Calculated properties

PtTa2Se6 in C2/m, two-dimensional crystal, 2 layers thick / r2SCAN+D3(BJ) (remark: doubtful) / E_vac − EF 5.12 eV